DFT results

formula & case & theory & remark & core-level Ge 2p binding-energy shift (relative to the mean line inside the Si0.5Ge0.5 without the defect) [eV] \\
\hline
Si$_{0.5}$Ge$_{0.5}$ biaxially strained to match the underlying Si(001) substrate & Ge atom (bonded to 1 Si at 2.41 Å and 2 Ge at 2.46 to 2.52 Å; 2.1 Å from the defect's centre; 6.2 Å into the Si0.5Ge0.5 from the interface) at a Si vacancy (charge -1; spin moment 1 μB; 4.9 Å into the Si0.5Ge0.5 from the interface) in a stack & HSE06 ΔSCF & atoms' shifts narrowly missed their lab check; one small model of the interface; the mean of any spin-split line & -0.74 \\